First-principles data

We ran r²SCAN+rVV10 on RhNb2O7 in P1 and found that its calculated band gap is 0.2 eV.

We ran r²SCAN+rVV10 on W2S5 in P1 and found that its volume is 20 Å³/atom.

When Pt3RhO5 in Pnma is calculated with r2SCAN meta-GGA, the density is 12.30 g/cm³, the energy above competing phases is 24 meV/atom, the cohesive energy is 4.71 eV/atom and the states at Fermi level is 0.17 per eV per atom.

When NbZnN in Pm is calculated with r2SCAN meta-GGA, the formation energy is -0.9 eV/atom.